First-principles data

C vacancy near the interface of SiO$_{2}$ on the (0001) and (000-1) faces of 4H-SiC, SiO$_{2}$ on silicon-face (0001) 4H-SiC, site in the SiC 3.8 Å away from interface 1, with 4 nearest-neighbour Si / HSE06 hybrid DFT (remark: one site in one model; shallow levels aren't counted) / stable charge with the Fermi level at the VBM of 4H-SiC: 2 e / stable charge with the Fermi level at the CBM of 4H-SiC: -2 e